CsRbScAgF6 (space group R3)
functional: BEEF-vdW
remark: doubtful
conduction-band effective mass: 0.66 m_e

RuIrCo3 (space group Imm2), (010) surface, 5.3 Å film
functional: BEEF-vdW
net magnetic moment μ: 0.93 μ_B/atom

Pt3In8Ga (space group Pm-3m)
functional: PBEsol
heat of formation: -0.37 eV atom⁻¹

Sc6SeS5 (space group C2/m), (010) surface plane, thickness t = 5.5 Å
functional: HSE06
theoretical band gap: 0.00 eV

Hf4ZnN2 (space group P21/m), neutral point defect H_i, 28-atom simulation cell
functional: r²SCAN+D3(BJ)
mean density of states in a window of roughly ±0.4 eV centred on EF: 0.285 states/eV per atom

Sr4Sb2N, (100) film, about 10 Å thick (on the ordered crystal's own axes), with As for the outermost Sb
functional: HSE06
mean density of states in a window of roughly ±0.2 eV centred on EF: 0.887 states/eV per atom

YNi3Si3 (space group I4/mmm), point defect Cu_Ni (5-fold site), 1 of 12 replaced
functional: HSE03
mean density of states in a window of roughly ±0.4 eV centred on EF: 0.299 states/eV per atom

NiGa2Al (space group Cmcm)
functional: HSE06
mean density of states in a window of roughly ±0.2 eV centred on EF: 0.200 states/eV per atom